Computed values

Formula  Case  Method  Remark  Result
threefold-coordinated Si with two C and one N neighbours and an unpaired dangling bond, near the nitrided SiO₂/4H-SiC(112̄0) interface  0.6 Å into the 4H-SiC from interface 1, total charge +1, reaction: among the atoms of Si-H, a step that forms C-H  r²SCAN  one path at one site in one model; a more direct path may be much lower; the end is hardly a minimum; the end differs between HSE06 and r2SCAN; only H's modes are counted, with one too many at the saddle; the same calculation in HSE06 missed its lab check  ΔE_ZPE‡ (forward, H) 0.027 eV; ZPE correction to the forward barrier (D) 0.019 eV; ΔZPE of the reverse barrier with hydrogen -0.010 eV; zero-point energy correction to the reverse barrier for deuterium -0.007 eV; zero-point energy of the products minus that of the reactants, with hydrogen 0.036 eV; ΔZPE of reaction for D 0.026 eV
alpha-silicon nitride  In_Si center, 6c site, 4-fold coordinated by nitrogen, average site–N distance 1.74 Å  HSE06  -  d_NN(In–N) at q = +1 2.04 Å; off-center distance of the In dopant, charge state +1 1.61 Å; d_NN(In–N) at q = -1 1.99 Å; off-center distance of the In dopant, charge state -1 0.12 Å; d_NN(In–N) at q = -3 2.24 Å; off-center distance of the In dopant, charge state -3 2.00 Å